Simulation summary

- gaseous BH3(OH2), name: aquatrihydridoboron: ωB97M-V//ωB97X-D3(BJ) (remark: the ion is at best metastable) B 2p character of the excess-electron orbital in the fragmented anion 94 %, r.m.s. radius of the captured electron's orbital in the anion after dissociation 2.2 Å